DFT results

Compound, Case, Method, Remark, Result
an In dangling bond (backed by two P and one O) near the interface of Al2O3 on In-terminated InP(001), "0.5 Å into the InP from interface 1, the upper cation-terminated (001) face of InP against Al2O3, total charge -1, reaction: In-H + H in a bond of the channel → bare In + H2", HISS, one path at one site in one model; the bonds that change differ from those named; not checked against measurements, forward energy barrier 1.18 eV; reverse barrier 1.62 eV; reaction energy (negative = exothermic) -0.43 eV
intact Si-O bond near the HfO₂/SiO₂/Si(110) interface, "1.0 Å into the amorphous SiO2 from interface 1, the upper (110) face of Si against SiO2, total charge 0, reaction: among the atoms of Si-O + HF, a step that breaks O-H and F-H and forms O-H, Si-F, O-Hf and Si-F", DFT (r2SCAN), one path at one site in one model; a more direct path may be much lower; not checked against measurements, forward energy barrier 0.90 eV; reverse barrier 0.44 eV
normal Ga–O bond near the interface of SiO₂ with the polar faces of GaN, "0.0 Å into the GaN from interface 1, the Ga face, (0001), of GaN against SiO2, total charge 0, reaction: among the atoms of Ga-O + HF, a step that breaks Ga-O, Ga-F and O-H and forms Ga-F, Ga-O and O-H", r2SCAN+rVV10, one path at one site in one model; a more direct path may be much lower; may include a change elsewhere in the stack; not checked against measurements, forward energy barrier 0.46 eV; reverse barrier 1.11 eV
near-interfacial oxygen vacancy in the HfO₂/GaAs(110) system, "0.0 Å into the GaAs from interface 1, the upper (110) face of GaAs against HfO2, total charge +1, reaction: H in the O vacancy → the vacancy + H on a nearby anion", HISS, one path at one site in one model; not checked against measurements, forward energy barrier 1.76 eV; reverse barrier 0.78 eV; reaction energy (negative = exothermic) 0.98 eV
"Ge dangling bond with two Ge and one Si back-bond near the SiO₂/Si₀.₂₅Ge₀.₇₅(001) interface, the Si₀.₂₅Ge₀.₇₅ relaxed", "0.5 Å into the Si0.25Ge0.75 from interface 2, total charge 0, reaction: Ge• + HF → Ge-F + H", HISS, one path at one site in one model; a route with other bond changes is lower; not checked against measurements, forward energy barrier 2.14 eV; reverse barrier 0.70 eV
SiO₂ layer on Si₀.₇₅Ge₀.₂₅(110) strained to match silicon in-plane, "Si dangling bond (backed by three Si, a centre of the Pb family) near the interface, 0.7 Å into the Si0.75Ge0.25 from interface 2, total charge -1, reaction: Si-H + H in a bond of the channel → bare Si + H2", DFT (r2SCAN), one path at one site in one model; the bonds that change differ from those named; a lower spin state wasn't relaxed; the same calculation in HSE06 missed its lab check, forward energy barrier 0.89 eV; reverse barrier 1.08 eV
•Ge≡Ge3 defect near the GeO₂/Ge(001) interface, "1.5 Å into the Ge from interface 2, total charge 0, reaction: Ge• + H2O → Ge-OH + H", DFT (r2SCAN), "one path at one site in one model; more than one step, with one saddle converged; not checked against measurements", forward energy barrier 1.64 eV
O_3≡Si• defect near the SiO₂/Si(111) interface (model 2), "1.2 Å into the amorphous SiO2 from interface 1, total charge 0, reaction: Si• + H2 → Si-H + H", LC-ωPBE, one path at one site in one model; the same calculation in HSE06 missed its lab check, forward energy barrier 0.48 eV; reverse barrier 0.26 eV; reaction energy (negative = exothermic) 0.22 eV